Within r²SCAN, Sr4Mg3Zn in P4/mmm is found to have a resistivity times mean free path along worst axis of 17.7 ×10⁻¹⁶ Ω m². rhombohedral Mg4Pd2CuAg in R-3m was studied in r²SCAN, where its calculated band gap equals 0.00 eV. Within r²SCAN, trigonal Mg3Pd2Pt in P-3m1 is found to have a reflectance (450 nm) of 54 %, a reflectance (550 nm) of 65 %, a reflectance (633 nm) of 68 % and a reflectance (650 nm) of 69 %. monoclinic Cs4V2S7 in C2/m was studied in r2SCAN+rVV10 shifted to the HSE06 gap, where its refractive index at 589 nm (at 17° from a) equals 2.63, its refractive index at 589 nm (along b) equals 2.86 and its refractive index at 589 nm (at 35° from c) equals 3.50. triclinic Cs2Cu3NiF10 in P-1 was studied in r2SCAN+U, where its calculated band gap equals 1.13 eV. Within r2SCAN+rVV10 shifted to the HSE06 gap, triclinic C17H18N2OS in P-1 is found to have a refractive index at long wavelengths of 1.77, an electronic permittivity of 3.14, a refractive index at 589 nm of 1.82, a birefringence at long wavelengths of 0.221, a birefringence at 589 nm of 0.245 and a Abbe number of 21. Within r2SCAN+rVV10, rhombohedral Sb3As in R-3m is found to have a resistivity times mean free path along worst axis of 10.5 ×10⁻¹⁶ Ω m². orthorhombic NaLiPbBr4 in Imma was studied in r2SCAN shifted to the HSE06 gap + SOC, where its refractive index at 589 nm (along a) equals 2.04, its refractive index at 589 nm (along b) equals 2.05 and its refractive index at 589 nm (along c) equals 2.07. Within HSE, triclinic Ag2OF3 in P-1 is found to have a sizes of the largest moments within atomic spheres (Ag) of 0.55 μB and a sizes of the largest moments within atomic spheres (O) of 0.53 μB. LaCoTcO6 in P312 was studied in r2SCAN+U, where its electron effective mass equals 8.30 electron masses. monoclinic MnFeV4O12 in C2 was studied in r2SCAN+U, where its magnetic moment equals 0.50 μB per atom. orthorhombic Ta6NbAl in Cmmm was studied in r²SCAN, where its reflectance (450 nm) equals 49 %, its reflectance (550 nm) equals 58 %, its reflectance (633 nm) equals 63 % and its reflectance (650 nm) equals 64 %.